Simulation summary

AlB2GaN4 (Pm), (010) in-plane biaxial strain of +3%
functional: DSH
calculated band gap E_g: 5.30 eV